{"formula": "Co3Pt3Ni2", "sg": "Fmmm", "xc": "N12", "E_form [eV/atom]": -0.1}